DFT results

With r2SCAN ΔSCF, we obtain for an O atom (of a hydroxyl; neighbours Zn at 1.96 Å (which has 3 O), Zn at 2.16 Å (5 O), In at 2.22 Å (3 O); H at 0.984 Å; 0.98 Å from the defect) at interstitial H (charge -1; as a hydroxyl; nearest metals Zn at 2.3 Å, Zn at 2.6 Å, In at 2.9 Å, In at 3.0 Å and In at 3.3 Å) in reduced-density amorphous InGaZnO₄ (ρ = 5.24 g cm⁻³) (remark: a learned potential made the glass; metals trap two of the electrons, and in HSE06 such forms are almost never as stable as charge +1; without the cell's charged background, about 0.2 eV higher per unit of positive charge) a core-level O 1s binding-energy shift (relative to its element's mean in the defect-free film) of 1.54 eV.